First-principles data

formula & case & method & result \\
\hline
bare TiN(100) & reaction AlMe2(OiPr) → C5H12AlO* + H* (by C-H scission, with the H going to the surface's N; AlMe2(OiPr) = isopropoxodimethylaluminium), 1.16 nm² cell & r2SCAN+rVV10 & partial charge of the reacting Ti atom at the transition state from Bader analysis 1.87 e; partial charge of the reacting N atom at the transition state from Bader analysis -1.72 e; partial charge of the reacting C atom at the transition state from Bader analysis -0.37 e; partial charge of the reacting H atom at the transition state from Bader analysis 0.36 e \\
anatase-TiO2 (101) surface without adsorbates & reaction SiMe3(NMe2) → SiMe3* + NMe2* (dissociative adsorption), 1.16 nm² surface cell & r2SCAN+rVV10 & QTAIM (Bader) charge of the reacting Ti atom at the transition state 2.32 e; QTAIM (Bader) charge of the reacting O atom at the transition state -1.35 e; QTAIM (Bader) charge of the reacting Si atom at the transition state 2.98 e; QTAIM (Bader) charge of the reacting N atom at the transition state -1.25 e \\